{"compound": "C10H10Br2CdN2", "space_group": "Pnnm", "method": "r2SCAN+rVV10", "principal EFG component V_zz at the Br site [×10²¹ V/m²]": -13.2, "EFG asymmetry (Br)": 0.06, "modulus of the bromine nuclear quadrupole coupling e²Qq/h [MHz]": 98.2, "Br NQR frequency ν_NQR (highest line) [MHz]": 49.1}